With HSE06 on r²SCAN+rVV10 geometries, we obtain for a vacuum-separated Hf₀.₅Zr₀.₅O₂ (101) slab containing 8 cation planes and constructed from the non-centrosymmetric orthorhombic structure (space group Pca2_1) (polar axis c, Hf and Zr in alternate planes, with 1 × (3 O replaced by 2 N) on each face per 37 Å² cell, faces named by its polarization as cut) (remark: not checked against measurements; the film left that phase as it relaxed, and what it became depends on the search) a slab excess energy over the bulk crystal and isolated NH₃ and H₂O at 0 K, divided by the combined area of both faces of 3.342 J m-2, a total energy referenced to the monoclinic (P21/c) bulk crystal and isolated NH₃ and H₂O at T = 0 K of 1026.2 meV per cation and a vacuum level difference between the polar faces (positive minus negative) of 0.07 eV.
With r²SCAN+rVV10, we obtain for a vacuum-separated ZrO₂ (111) slab containing 5 cation planes and constructed from the cubic structure (space group Fm-3m) (exchange of one O for 2 F on both faces, 2 per face per 45 Å² cell) (remark: not checked against measurements; the film left that phase as it relaxed, and what it became depends on the search) a slab excess energy over the bulk crystal and isolated HF and H₂O at 0 K, divided by the combined area of both faces of -0.452 J m-2, a total energy referenced to the monoclinic (P21/c) bulk crystal and isolated HF and H₂O at T = 0 K of 12.0 meV per cation and an absolute value of the vacuum-level discontinuity across the film of 0.00 eV.
Calculations on a freestanding HfO₂ membrane with (110) faces and 6 cation layers, derived from the tetragonal P42/nmc polymorph (orientation given for a 3.6 × 3.6 × 5.2 Å bulk cell, each surface with 1 NH in place of 1 O per 26 Å²) with HSE06 on r²SCAN+rVV10 geometries (remark: not checked against measurements; the film left that phase as it relaxed, and what it became depends on the search) yield a slab excess energy over the bulk crystal and isolated NH₃ and H₂O at 0 K, divided by the combined area of both faces of 1.665 J m-2.